| formula | case | theory | remark | result |
|---|---|---|---|---|
| amorphous 3:1:2 indium-gallium-zinc oxide | In atom (with a share of the trapped electrons; neighbours O at 2.13, 2.17, 2.23 and 2.39 Å; nearest metal Zn at 3.05 Å; 1.87 Å from the defect) at an O vacancy (charge 0; the missing O was bonded to 3 In; nearest metals In at 1.9 Å, In at 1.9 Å, In at 2.3 Å, Zn at 3.5 Å and Zn at 3.5 Å) | LAK ΔSCF on r2SCAN geometries | not checked against measurements; a learned potential made the glass | In 3d core-level shift (CLS) from the mean In binding energy in the pristine film -0.17 eV |
| monoclinic Ga2O3 | Be substitutional on Ga neighboring an In substitutional on Ga (Be_Ga–In_Ga), charge -1, on the Ga site with 4 O at 1.84 to 1.87 Å and the Ga site with 6 O at 1.94 to 2.07 Å, atom: In with 6 O at 2.08 to 2.27 Å, part of the defect | HSE06 ΔSCF on r2SCAN geometries | such values missed their lab check, which had only other elements | In 3d binding energy minus that of indium substituting for gallium in charge state 0 -0.37 eV |
| a-HfO2 on a-InGaZnO4 | In atom (bonded to 4 O at 2.03 to 2.12 Å; 3.4 Å from the defect's centre; 5.6 Å into the amorphous InGaZnO4 from the other interface) at an O vacancy (charge +2; 6.3 Å into the amorphous InGaZnO4 from the interface) in a stack | r2SCAN ΔSCF on HSE06 geometries | atoms' shifts narrowly missed their lab check; one small model of the interface; includes a wider rearrangement of the stack; atoms move off their sites | ΔE_B(In 3d) relative to the same atom in the defect-free system 0.83 eV |
| bixbyite In2O3 | Re substitutional on In (Re_In), charge +4, on the In site with 6 O at 2.13 to 2.23 Å, atom: In with 6 O at 2.11 to 2.48 Å, 3.5 Å from the defect | PBEsol ΔSCF on r2SCAN geometries | such values missed their lab check, which had only other elements | In 3d XPS chemical shift vs. the equivalent site in the defect-free crystal 1.48 eV; ΔE_B(In 3d) relative to the perfect-crystal In site average 1.45 eV |
| amorphous In-Ga-Zn oxide (In:Ga:Zn = 4:1:1) | In atom (with a share of the trapped electrons; neighbours O at 2.08, 2.15 and 2.16 Å; nearest metal Zn at 2.74 Å; 1.78 Å from the defect) at an O vacancy with one H 4.2 Å away (charge -1; as H on metal; the missing O was bonded to 1 In and 2 Ga; the metals nearest to the vacant site are Zn at 1.7 Å, In at 1.8 Å, In at 2.3 Å, In at 2.4 Å and Ga at 3.5 Å) | r2SCAN ΔSCF | not checked against measurements; a learned potential made the glass; metals trap two of the electrons, and in HSE06 such forms are almost never as stable as charge +1; without the cell's charged background, about 0.2 eV higher per unit of positive charge | In 3d core-level shift (CLS) from the mean In binding energy in the pristine film 0.05 eV |
| amorphous indium zinc oxide with an atomic In:Zn ratio of 2:1 | In atom (with a share of the trapped electrons; neighbours O at 2.14, 2.21, 2.22 and 2.32 Å; nearest metal In at 2.97 Å; 3.24 Å from the defect) at interstitial H (charge -1; as a hydroxyl; nearest metals Zn at 2.5 Å, Zn at 2.6 Å, In at 2.7 Å, In at 2.8 Å and In at 2.9 Å) | LAK ΔSCF on r2SCAN geometries | not checked against measurements; a learned potential made the glass; metals trap two of the electrons, and in HSE06 such forms are almost never as stable as charge +1; includes a lasting rearrangement of the glass; without the cell's charged background, about 0.2 eV higher per unit of positive charge | In 3d core-level shift (CLS) from the mean In binding energy in the pristine film -0.05 eV |
| amorphous 10:1:1 indium-gallium-zinc oxide | metal with a share of the trapped electrons at an O vacancy (charge 0) | HSE06 ΔSCF on r2SCAN geometries | not checked against measurements; a learned potential made the glass; some sites may ionize in a larger cell; some sites include a lasting rearrangement of the glass | average In 3d chemical shift at 42 indium sites from the mean indium binding energy in the defect-free film -0.32 eV; lowest shift in In 3d core-electron binding energy (ΔCEBE) among 42 indium sites, measured from the indium mean in the defect-free film -0.92 eV; highest indium 3d binding-energy shift among the 42 sites occupied by indium, with that element's mean in the defect-free film taken as zero 0.26 eV; 1σ width of the In 3d core-level shift (CLS) distribution for the 42 sites where that species is In 0.27 eV; In 3d ⟨ΔE_b⟩ over the 7 sites with bonds to 3 O (zero at the mean In binding energy of the film without defects) -0.14 eV; In 3d ⟨ΔE_b⟩ over the 24 sites with bonds to 4 O (zero at the mean In binding energy of the film without defects) -0.37 eV |
| amorphous HfO2 on amorphous In2O3 | In atom (bonded to 5 O at 2.03 to 2.24 Å; 2.9 Å from the defect's centre; 2.5 Å into the amorphous In2O3 from the interface) at an O vacancy with added NH (charge +5; spin moment 1 μB; 1.3 Å into the amorphous In2O3 from the interface) in a stack | r2SCAN ΔSCF on HSE06 geometries | atoms' shifts narrowly missed their lab check; one small model of the interface; the mean of any spin-split line; includes a wider rearrangement of the stack; atoms move off their sites; the passivant doesn't stay bonded at the defect | In 3d CLS vs. mean BE inside defect-free a-In2O3 0.84 eV |
| a-Al2O3 on a-InGaZnO4 | added In atom (bonded to 4 O at 2.00 to 2.20 Å; 1.4 Å into the amorphous Al2O3 from the interface) at In on Al's site (charge 0; 1.4 Å into the amorphous Al2O3 from the interface) in a stack | r2SCAN ΔSCF on HSE06 geometries | atoms' shifts narrowly missed their lab check; one small model of the interface; includes a wider rearrangement of the stack; atoms move off their sites; the band offset between the layers probably has the wrong sign | In 3d CLS vs. mean BE inside defect-free a-InGaZnO4 0.57 eV |
| amorphous 2:3:1 indium-gallium-zinc oxide | In atom (with a share of the trapped electrons; neighbours O at 2.10, 2.12 and 2.15 Å; nearest metal In at 2.72 Å; 2.02 Å from the defect) at an O vacancy (charge 0; the missing O was bonded to 3 In; nearest metals In at 1.8 Å, In at 2.0 Å, In at 2.5 Å, Zn at 3.4 Å and Ga at 3.5 Å) | LAK ΔSCF on r2SCAN geometries | not checked against measurements; a learned potential made the glass | In 3d core-level shift (CLS) from the mean In binding energy in the pristine film -0.28 eV |
| amorphous In-Ga-Zn oxide (In:Ga:Zn = 3:1:1) | In atom (neighbours O at 2.07, 2.07, 2.11, 2.19 and 2.22 Å; nearest metal Zn at 3.06 Å; 2.64 Å from the defect) at interstitial H (charge +1; as a hydroxyl; nearest metals In at 2.6 Å, Ga at 2.7 Å, In at 2.7 Å, In at 2.8 Å and In at 2.8 Å) | LAK ΔSCF on r2SCAN geometries | not checked against measurements; a learned potential made the glass; without the cell's charged background, about 0.2 eV higher per unit of positive charge | In 3d core-level shift (CLS) from the mean In binding energy in the pristine film 0.11 eV |
| amorphous In-Ga oxide (In:Ga = 1:1) | In atom (neighbours O at 2.05, 2.10, 2.18, 2.25 and 2.30 Å; nearest metal Ga at 3.29 Å; 3.49 Å from the defect) at an O vacancy (charge +2; the missing O was bonded to 3 Ga; nearest metals Ga at 2.2 Å, Ga at 2.2 Å, Ga at 2.8 Å, Ga at 2.9 Å and Ga at 3.5 Å) | LAK ΔSCF on r2SCAN geometries | not checked against measurements; a learned potential made the glass; without the cell's charged background, about 0.2 eV higher per unit of positive charge | In 3d core-level shift (CLS) from the mean In binding energy in the pristine film 0.45 eV |